Computed values

| Compound | Symmetry | Functional | Result |
|---|---|---|---|
| Ga5Mn2Ti | I4/mmm, no. 139 | r2SCAN | energy of the cheapest swap of two unlike atoms 0.79 eV |
| BSe | R-3m, no. 166 | r2SCAN | bulk modulus 38 GPa |